DFT results

rhombohedral potassium niobate (#160), +2% biaxial strain parallel to (112̄0), zero out-of-plane strain / r2SCAN meta-GGA / calculated band gap Eg 2.94 eV
trigonal ordered Sc₀.₅In₀.₅N (#156) / MS-B86bl / conduction-band effective mass 0.19 m₀
Mg2CdZnSe4 (Amm2) / r²SCAN-L / ΔHf -1.05 eV per atom
monoclinic gallium antimonate (#12) / SevenNet-l3i5 (machine-learned potential) / bulk elastic modulus 148 GPa
tetragonal ScRh₂Ge₂ (#139) / DFT-LDA / density of states within about 0.4 eV of the Fermi energy 0.508 states/eV per atom
MgHg6Se5Te2 (R3m), -2.4% biaxial strain in the (0001) plane / r2SCAN meta-GGA / lowest Γ-point phonon frequency excluding acoustic modes (imaginary reported as negative) 12.71 1/cm
Cd6SeS5 (P-62m) / WC / conduction-band effective mass 0.08 m₀
tetragonal Ba₂HfS₄ (#139), (001)-plane biaxial strain: -2.25% / HSE06 hybrid DFT / calculated band gap Eg 1.36 eV